First-principles data

Q: What does DFT-LDA give for Ti-alloyed polar Pca2₁ HfO2 with Ti on 6.25% of cation sites ((111)-oriented film at -1% biaxial strain, single Hf30Ti2O64 special quasirandom structure, lowest unconstrained polarization-switching path found for 32 formula units) (remark: not checked against measurements)?
A: The ferroelectric switching energy barrier is 38.3 meV per formula unit.

Q: What does GGA-PBEsol give for polar orthorhombic (Pca21) Hf0.5Zr0.5O2 with Te on 6.25% of the cation sites (stress-free, one quasi-random Hf15Zr15Te2O64 cell, uniform polarization reversal with oxygen crossing the cation planes, through Pbcm) (remark: not checked against measurements)?
A: The ferroelectric switching energy barrier is 159.3 meV per formula unit, the E_reversed − E_initial (dopants fixed in place) is 0.5 meV per formula unit and the spontaneous polarization Ps (half the switched charge along c) is 70.2 μC/cm2.

Task: estimate the r²SCAN result for HfO2 in the polar orthorhombic Pca2_1 structure with Gd replacing 6.25% and Si replacing 3.12% of the cations, charge-balanced by vacancies on 1.56% of the O sites (zero stress, one Hf29Gd2SiO63 SQS supercell, coherent switching, oxygen moving across the cation planes, Pbcm pathway) (remark: not checked against measurements).
Answer: ferroelectric switching energy barrier 160.5 meV per formula unit, E_reversed − E_initial (dopants fixed in place) 12.0 meV per formula unit and spontaneous polarization Ps (half the switched charge along c) 71.6 μC/cm2

Task: estimate the r²SCAN result for HfO2 in the polar orthorhombic Pca2_1 structure with Y replacing 6.25% and Sc replacing 6.25% of the cations, charge-balanced by vacancies on 3.12% of the O sites (stress-free cell, one SQS of composition Hf28Y2Sc2O62, uniform +P to -P reversal, polar ↔ spacer layers) (remark: not checked against measurements).
Answer: ferroelectric switching energy barrier 46.7 meV per formula unit, E_reversed − E_initial (dopants fixed in place) 16.9 meV per formula unit and spontaneous polarization Ps (half the switched charge along c) 43.7 μC/cm2

Task: estimate the DFT-LDA result for polar orthorhombic (Pca21) Hf0.5Zr0.5O2 with Y on 3.12% of the cation sites and Ta on 3.12% of the cation sites (stress-free, one quasi-random Hf15Zr15YTaO64 cell, uniform polarization reversal with the polar and spacer layers swapping roles) (remark: not checked against measurements; the band's highest image may be no saddle; another path to the same state is lower).
Answer: ferroelectric switching energy barrier 141.0 meV per formula unit

Q: What does r²SCAN give for HfO2 (polar orthorhombic Pca2₁) doped with Ca on 3.12% of the cation sublattice and charge-balanced by vacancies on 1.56% of O sites ((111) layer under equibiaxial strain of +1%, one Hf31CaO63 special quasi-random cell, domain-wall-free polarization reversal through the tetragonal phase) (remark: not checked against measurements; the tetragonal structure is no minimum here, so the path may pass by others)?
A: The ferroelectric switching energy barrier is 61.1 meV per formula unit, the E_reversed − E_initial (dopants fixed in place) is 13.2 meV per formula unit and the spontaneous polarization Ps (half the switched charge along c) is 45.6 μC/cm2.

Q: What does GGA-PBEsol give for polar orthorhombic (Pca21) Hf0.5Zr0.5O2 with Al on 3.12% of the cation sites, Y on 3.12% of the cation sites and compensating vacancies on 1.56% of the O sites (stress-free, one quasi-random Hf15Zr15AlYO63 cell, lowest unconstrained path found for polarization reversal in 32 formula units) (remark: not checked against measurements)?
A: The ferroelectric switching energy barrier is 24.3 meV per formula unit.

Q: What does GGA-PBEsol give for Zn/Ti co-substituted wurtzite AlN with cation-site fractions of 12.5% Zn and 12.5% Ti (fully relaxed, one Al36Zn6Ti6N48 SQS, lowest unconstrained polarization switching pathway found for 48 f.u.) (remark: not checked against measurements)?
A: The ferroelectric switching energy barrier is 75.3 meV per formula unit.